{"formula": "Sc5SbS4", "sg": "Immm", "xc": "r²SCAN", "shear elastic modulus [GPa]": 54, "modulus of elasticity [GPa]": 136}
{"formula": "Ca2IrO5 (calcium iridium oxide)", "sg": "Pnma", "xc": "r2SCAN+rVV10", "maximum local magnetic moment [μB]": 1.02, "spontaneous magnetization [T]": 0.00, "energy gain of the FM state over the most stable alternative spin configuration [meV per magnetic atom]": -65}
{"formula": "CuVSb2S6", "sg": "P1", "xc": "r2SCAN+rVV10", "shear elastic modulus [GPa]": 18, "modulus of elasticity [GPa]": 46}
{"formula": "BaMnF6 (barium manganese fluoride)", "sg": "R-3m", "xc": "r2SCAN+U", "remark": "the magnetic order is undecided", "maximum local magnetic moment [μB]": 2.50, "spontaneous magnetization [T]": 0.32, "energy gain of the FM state over the most stable alternative spin configuration [meV per magnetic atom]": 0.0}
{"formula": "Mg8Pd intermetallic", "sg": "I4/mmm", "xc": "r²SCAN", "magnetization M [μB/atom]": 0.00}
{"formula": "Gd3Ag4Cd2 intermetallic", "sg": "Amm2", "xc": "r²SCAN", "ρ [g/cc]": 9.03, "energy relative to competing phases [meV/atom]": 11, "energy of cohesion [eV per atom]": 3.14, "DOS at E_F [per eV per atom]": 0.66}
{"formula": "WTc2Si (tungsten technetium silicide)", "sg": "Fm-3m", "case": "(331) surface", "xc": "r²SCAN", "work function φ [eV]": 4.52}
{"formula": "Rh7Pt intermetallic", "sg": "Fm-3m", "case": "(110) surface", "xc": "r²SCAN", "work function φ [eV]": 4.75}
{"formula": "PrEuTe2", "sg": "R-3m", "xc": "r2SCAN+rVV10", "remark": "4f levels left out", "theoretical band gap [eV]": 0.00}
{"formula": "MgO", "sg": "Fm-3m", "experiment": "shear modulus = 131 GPa, Young's modulus = 315 GPa (ceramic, 293 K)", "xc": "r²SCAN", "shear elastic modulus [GPa]": 135, "modulus of elasticity [GPa]": 319}
{"formula": "Ti6O", "sg": "P-31m", "xc": "r²SCAN", "B_0 [GPa]": 142}
{"formula": "Ti5Sn", "sg": "Cmmm", "case": "(010) surface", "xc": "r²SCAN", "surface energy σ [J/m^2]": 1.48}
{"formula": "LaSiTe3", "sg": "R-3", "xc": "HSE", "theoretical smallest direct band-gap energy E_g,dir [eV]": 1.73}
{"formula": "La2NiGa intermetallic", "sg": "Amm2", "xc": "r²SCAN", "B_0 [GPa]": 40}
{"formula": "YI3", "sg": "R-3", "case": "(01-15) surface", "xc": "r2SCAN+rVV10", "surface energy σ [J/m^2]": 0.23}
{"formula": "Fe6AlGe (iron aluminum germanide)", "sg": "P4/mmm", "case": "(100) surface", "xc": "r²SCAN", "surface energy σ [J/m^2]": 2.22}
{"formula": "Ti8N5 (titanium nitride)", "sg": "P-4m2", "xc": "PBEsol+DMFT at 600 K", "magnetic-ion contribution to the states at the poorer edge of the DMFT gap (0 if there is no gap or a wide band sets it) [%]": 0.00}
{"formula": "PrVO3 (praseodymium vanadium oxide)", "sg": "P21/c", "experiment": "PrVO3 (perovskite, Pnma): density = 6.759 g/cm³ (from unit-cell volume)", "xc": "r2SCAN+U", "ρ [g/cc]": 6.62}
{"formula": "alpha-cadmium chromate", "xc": "r²SCAN", "shear elastic modulus [GPa]": 27, "modulus of elasticity [GPa]": 70}
{"formula": "perovskite calcium titanium oxide", "sg": "Pnma", "experiment": "density = 4.05 g/cm³", "xc": "r²SCAN", "ρ [g/cc]": 4.05, "energy relative to competing phases [meV/atom]": -32, "energy of cohesion [eV per atom]": 6.51}
{"formula": "Ag2Ga2Te3Se", "sg": "C2", "xc": "r2SCAN+rVV10", "magnetization M [μB/atom]": 0.00}
{"formula": "Na2PdSe2", "sg": "Cmc21", "case": "(011) surface", "xc": "r2SCAN+rVV10", "remark": "may be polar", "surface energy σ [J/m^2]": 0.57}
{"formula": "Sb(AsF6)(OH)Cl3", "sg": "Pnma", "xc": "diffusion Monte Carlo on cohesion (with LDA's fixed nodes, against r2SCAN+rVV10)", "ΔE_coh (DMC − DFT) [eV per atom]": -0.08}
{"formula": "Sc2Ti3Si4 (scandium titanium silicide)", "sg": "P21/c", "case": "(11-3) surface", "xc": "r²SCAN", "surface energy σ [J/m^2]": 1.97}
{"formula": "Ca3Al2Ge2 (calcium aluminum germanide)", "sg": "Immm", "case": "(001) surface", "xc": "r²SCAN", "surface energy σ [J/m^2]": 0.54}
{"formula": "Ca3MgTe4 (calcium magnesium telluride)", "sg": "R-3m", "xc": "r²SCAN", "magnetization M [μB/atom]": 0.00}
{"formula": "YRu3B2 (yttrium ruthenium boride)", "sg": "P6/mmm", "xc": "r²SCAN", "ρ [g/cc]": 8.76, "energy relative to competing phases [meV/atom]": 9, "energy of cohesion [eV per atom]": 6.40, "DOS at E_F [per eV per atom]": 0.60}
{"formula": "ScMgCo4B4", "sg": "P4/mmm", "case": "(001) surface, no spin", "xc": "r²SCAN", "work function φ [eV]": 3.18}
{"formula": "Fe4Ni3 intermetallic", "sg": "P-1", "xc": "r²SCAN", "mean atomic volume [Å³ per atom]": 11.3}
{"formula": "FePd15Sn4 intermetallic", "sg": "P4/mmm", "case": "(113) surface", "xc": "r²SCAN", "surface energy σ [J/m^2]": 1.44}
{"formula": "zinc-blende ZnS", "sg": "F-43m", "experiment": "band gap = 3.6 eV (sphalerite, at Γ)", "xc": "r2SCANh", "theoretical band gap [eV]": 3.37}
{"formula": "gallium(II) sulfide (GaS)", "sg": "R-3m", "case": "(0001) surface", "xc": "r2SCAN+rVV10", "surface energy σ [J/m^2]": 0.13}